Simulation summary

| formula | symmetry | system | experiment | theory | remark | refractive index (RI) | double refraction |
|---|---|---|---|---|---|---|---|
| zinc-blende boron phosphide | F-43m, cubic | structure relaxed with r2SCAN+rVV10 | refractive index 3 (at 632.8 nm, 298 K, Brewster angle) | DFT (r2SCAN) | of the electrons alone, at long wavelengths | 2.96 | 0.000 |